DFT results

The removal of one surface atom as SiF3(g) on initially bare Si(111), with adatoms and rest atoms (2×2), after adsorbing 10.4 F per nm² (1.53 nm² cell) was studied in rev-vdW-DF2//r²SCAN+rVV10 (remark: not checked against measurements; a rebuilt layer, which a real surface needn't reach; an upper bound), where its E_removal (easiest site found, any ligands from the surface) equals 3.09 eV.
The etch step CF4(g) → CF3 (on 2 Zr) + F (on 1 Zr) (CF4 breaking its C-F bond) on bare ZrN(100) (1.36 nm² cell) was studied in rev-vdW-DF2//r²SCAN+rVV10 (remark: not checked against measurements; its electronic state is in doubt), where its energy of adsorption before the reaction step (negative if bound) equals -0.21 eV and its energy of the product relative to the separated reactants equals -3.39 eV.